First-principles data

formula	functional	result
P-4m2 Ga2AsP(100) [zincblende (110)] on Pnma SrZrO3(010)	r2SCAN+rVV10 with HSE06 band edges	valence-band edge of Ga2AsP above that of SrZrO3 3.41 eV; conduction-band edge of Ga2AsP above that of SrZrO3 -0.129 eV
BeS(110)/Si(111)	r2SCAN+rVV10 with HSE06 band edges	valence-band edge of BeS above that of Si -2.15 eV; conduction-band edge of BeS above that of Si 0.808 eV
InN(11-20)/CsF(100)	r2SCAN+rVV10 with HSE06 band edges	valence-band edge of InN above that of CsF 4.00 eV; conduction-band edge of InN above that of CsF -2.66 eV
ε-GaSe(0001)/NaNO3(0001)	r2SCAN+rVV10 with HSE06 band edges	valence-band edge of GaSe above that of NaNO3 2.80 eV; conduction-band edge of GaSe above that of NaNO3 -0.552 eV
ScAlO3(100)/ZnSe(110)	r2SCAN+rVV10 with HSE06 band edges	valence-band edge of ScAlO3 above that of ZnSe -2.80 eV; conduction-band edge of ScAlO3 above that of ZnSe 1.39 eV
KF(100)/In2Si2O7(110)	r2SCAN+rVV10 with HSE06 band edges	valence-band edge of KF above that of In2Si2O7 -1.81 eV; conduction-band edge of KF above that of In2Si2O7 1.81 eV
Sc2Te3(001)/InP(110)	r2SCAN+rVV10 with HSE06 band edges	valence-band edge of Sc2Te3 above that of InP 0.845 eV; conduction-band edge of Sc2Te3 above that of InP -0.208 eV
Ta3N5(001)/Si(111)	r2SCAN+rVV10 with HSE06 band edges	valence-band edge of Ta3N5 above that of Si -1.16 eV; conduction-band edge of Ta3N5 above that of Si -0.0436 eV
Ba3P2O8(0001)/rhombohedral Al2O3(0001)	r2SCAN+rVV10 with HSE06 band edges	valence-band edge of Ba3P2O8 above that of Al2O3 0.138 eV; conduction-band edge of Ba3P2O8 above that of Al2O3 -0.999 eV
Ga7Te10(01-12)/InP(110)	r2SCAN+rVV10 with HSE06 band edges	valence-band edge of Ga7Te10 above that of InP 0.191 eV; conduction-band edge of Ga7Te10 above that of InP 0.297 eV
P-6m2 GaSe(0001) on P63mc GaN(0001)A	r2SCAN+rVV10 with HSE06 band edges	valence-band edge of GaSe above that of GaN 2.23 eV; conduction-band edge of GaSe above that of GaN 0.809 eV
Ba2In2O5(100)/orthorhombic BaTiO3(010)	r2SCAN+rVV10 with HSE06 band edges	valence-band edge of Ba2In2O5 above that of BaTiO3 1.68 eV; conduction-band edge of Ba2In2O5 above that of BaTiO3 0.347 eV